Crystal	System	Method	Remark	Result
amorphous SiO2 film surface with an areal OH density of 4.1/nm²	reaction OH* + PhSH → SPh* + H2O (PhSH = benzenethiol), 1.45 nm² surface unit cell	rev-vdW-DF2//r2SCAN+rVV10	not checked against measurements; one patch of a glass that a learned potential made; the slab has a lower form	ΔEr for forming the adsorbed products from the non-interacting reactants -0.01 eV; overall reaction energy, separated reactants to separated products 0.22 eV; by-product desorption energy 0.23 eV
hydrogenated a-SiCN containing 39 atom % H (Si36N22C28H54 supercell)	reaction Si-H + H2S → Si-SH + H2 of one molecule with one Si-H bond, local environment of one 1.49 Å bond selected for an energetically low transition state: target Si linked to 1 H, 2 N and 1 C, outgoing H to 1 Si	rev-vdW-DF2 on r2SCAN+rVV10 geometries	the same calculation in r2SCAN+rVV10 missed its lab check on reaction energies; the glass is a bond-switching model	overall reaction energy from the separated molecule and glass to the reacted glass and gaseous by-product (negative if exothermic) -0.63 eV